Calculated properties

Compound  Symmetry  System  Functional  Result
CsLuTi₂O₆  Amm2  -  DFT-PBEsol  theoretical Eg 2.71 eV
cubic vanadium carbide  -  -  SCAN  DOS near EF (about ±0.2 eV) 0.539 states/eV per atom; Fermi velocity averaged over the Fermi surface 4.906 10⁵ m/s
Pt₂AgCu₅  Cmmm  biaxially strained by -1.5% in the (010) plane  DFT-PBEsol  maximum first-shell bond length around silver 2.747 Å; strain component in the direction normal to (010) 2.188 %
Cd₄SSeTe₂  P3m1  under uniaxial strain of +1% in the [0001] direction  Stillinger-Weber (force field)  V/N 30.1 Å³ per atom